Within DFT (r2SCAN), CuBe2GaTe4 in I-42m is found to have a Frohlich mass (hole) of 0.40 m_e and a Frohlich mass (electron) of 0.35 m_e. Within r2SCAN+rVV10, GaTeF in Pnnm (remark: without LO-TO splitting) is found to have a top optical phonon of 592 cm-1. NaCaSiO3(OH) in P21 was studied in DFT (r2SCAN), where its electronic permittivity equals 2.63, its ionic permittivity equals 6.08, its refractive index equals 1.62, its birefringence equals 0.041, its reflectance below the gap equals 0.056 and its electronic polarisability equals 7.79 Å³ per formula unit. orthorhombic tungsten diphosphide was studied in r2SCAN + spin-orbit coupling (remark: The undoped crystal's own electrons and holes change the coefficient by 10 μV/K or more up to 10²¹ per cm³ at 300 K, up to 10²¹ at 600 K and up to 10²¹ at 900 K, and the second set's often at heavier doping and lower temperature too. Those values hang on the overlap, and on giving electrons and holes the same relaxation time. r2SCAN can close a real gap. HSE06 gives these bands no gap), where its undoped conductivity over relaxation time (a, 300 K) equals 120 ×10¹⁸ per Ω m s, its undoped conductivity over relaxation time (a, 600 K) equals 120 ×10¹⁸ per Ω m s, its undoped conductivity over relaxation time (a, 900 K) equals 120 ×10¹⁸ per Ω m s, its undoped conductivity over relaxation time (b, 300 K) equals 81 ×10¹⁸ per Ω m s, its undoped conductivity over relaxation time (b, 600 K) equals 82 ×10¹⁸ per Ω m s and its undoped conductivity over relaxation time (b, 900 K) equals 83 ×10¹⁸ per Ω m s. Within DFT (r2SCAN), Ca2NH in Fd-3m is found to have a mean on site force constant (Ca) of 123 N/m, a mean on site force constant (N) of 132 N/m and a mean on site force constant (H) of 27 N/m. iridium (Ir) in P63/mmc was studied in PBEsol + spin-orbit coupling, where its plasma energy (a) equals 8.2 eV and its plasma energy (c) equals 7.0 eV. Within DFT (r2SCAN), LaMgPd in P-62m is found to have a compliances at 0 K (S11 + S12) of 16.5 1/TPa, a compliances at 0 K (S13) of -9.95 1/TPa and a compliances at 0 K (S33) of 23.2 1/TPa. Ca4In2N in I41/amd was studied in HSE06 + spin-orbit coupling, where its undoped conductivity over relaxation time (a, 300 K) equals 210 ×10¹⁸ per Ω m s, its undoped conductivity over relaxation time (a, 600 K) equals 210 ×10¹⁸ per Ω m s, its undoped conductivity over relaxation time (a, 900 K) equals 210 ×10¹⁸ per Ω m s, its undoped conductivity over relaxation time (c, 300 K) equals 54 ×10¹⁸ per Ω m s, its undoped conductivity over relaxation time (c, 600 K) equals 51 ×10¹⁸ per Ω m s and its undoped conductivity over relaxation time (c, 900 K) equals 48 ×10¹⁸ per Ω m s.